DFT results

r²SCAN+rVV10 run on P42/mnm CrO2(101) on C2/m Ta2Te3(20-1), fit 2 finished: work of interfacial separation = 0.361 J m⁻², d_min (film–substrate) = 2.84 Å, interfacial contact potential = 1.11 eV
r²SCAN+rVV10 run on P4/nmm SnO(001) on C2221 Y3TaO7(010) finished: work of interfacial separation = 0.555 J m⁻², d_min (film–substrate) = 3.00 Å, interface dipole Δ = -0.0165 eV